Simulation summary

compound  symmetry  system  method  remark  volume [Å³/atom]
Zn6S5Te  No. 8  uniaxial strain ε = +1% along [100]  PET-OMAD-S (machine-learned potential)  -  20.6
Hf3TiCN3  P4mm  -2% biaxial strain in the (110) plane  r²SCAN  -  11.0
MoW3S8  No. 44  uniaxial strain ε = -2% along [100]  PET-MAD-S 1.6+D3(BJ) (machine-learned potential)  -  17.7
GeSi14C  No. 156  uniaxial strain ε = -0.8% along [11-20]  GFN1-xTB (tight binding)  doubtful: this method may have relaxed the cell to another structure than the given one  20.9